Calculated properties

crystal; space group; case; functional; remark; ΔE_sub [eV]
UAu2Sn; R-3m; As substituting for Sn, 1 in 8; DFT (r2SCAN); doubtful: it includes the strain energy of another functional's geometry; -1.48
hexagonal Mn₃Fe₂Ge₃; P6₃/mcm, no. 193; Fe-site Os (Os_Fe), 1/8 substitution; MS-B86bl; doubtful: it includes the strain energy of another functional's geometry; 0.66
Y6In2CO; Fm-3m; N substituting for O, 1 in 4; hybrid DFT (HSE06); -; 2.16
cubic Ti₆Ir₇Al₁₆; Fm-3m, no. 225; Ir-site Au (Au_Ir) (site 1 of 2), 1/7 substitution; optB86b-vdW; doubtful: it includes the strain energy of another functional's geometry; 0.85
trigonal Hf₃Zr₃VBi₂; P31m, no. 157; Zr-site Ta (Ta_Zr), 1/9 substitution; DFT-PBEsol; -; 1.41
Hf3NbCN2; I4mm; W substituting for Hf (4-fold site), 1 in 15; r2SCAN+SOC; doubtful: it includes the strain energy of another functional's geometry; 1.82
cubic V₃P; Pm-3n, no. 223; P-site As (As_P), 1/8 substitution; r2SCAN+SOC; -; 0.82
hexagonal Ti₆VSb₂; P-62m, no. 189; Sb-site Pb (Pb_Sb), 1/6 substitution; hybrid DFT (HSE06); -; 1.34
orthorhombic Zn₂AlNO₂; Cmc2₁, no. 36; Zn-site Ga (Ga_Zn), 1/12 substitution; DFT (LDA); doubtful: it includes the strain energy of another functional's geometry; 0.56
hexagonal Zr₆RhAl₂; P-62m, no. 189; Al-site Hg (Hg_Al), 1/6 substitution; optB88-vdW; doubtful: it includes the strain energy of another functional's geometry; 0.78
trigonal Bi₄As₂Se₃; P-3m1, no. 164; As-site Ge (Ge_As), 1/8 substitution; PET-MAD-S 1.6 (machine-learned potential); doubtful: it includes the strain energy of another functional's geometry; 1.06
tetragonal Rh₂Pd; I4/mmm, no. 139; Rh-site Ni (Ni_Rh), 1/18 substitution; DFT-PBEsol; -; 0.13
tetragonal MgAg₂TiS₄; I-4, no. 82; S-site As (As_S), 1/16 substitution; DFT-PBEsol; -; 2.46
HfNi2Cu; I4/mmm; Sc substituting for Hf, 1 in 8; hybrid DFT (HSE06); doubtful: it includes the strain energy of another functional's geometry; 0.06
V2MoMn; P4/mmm; Cu substituting for Mn, 1 in 8; DFT-PBEsol; -; 1.12
triclinic Hg₆SSe₅; P1, no. 1; Se-site P (P_Se) (site 5 of 5), 1/10 substitution; r2SCAN+SOC; doubtful: it includes the strain energy of another functional's geometry; 1.23